Simulation summary

α-cristobalite SiO2(101) with 4.9 Q³ silanols/nm², reacted NH (turned into NH2 (with H from the slab, on O)), at a coverage of 0.61/nm²
functional: r2SCAN on r2SCAN+rVV10 geometries
remark: other products may be lower
ΔE_vac (adsorbate-covered minus adsorbate-free surface): -0.18 eV